Computed values

MACE-MPA-0 (machine-learned potential) run on Ca2C3 (Pnnm) finished: minimum optical phonon frequency ω_min at the Γ point (imaginary modes negative) = -57.75 1/cm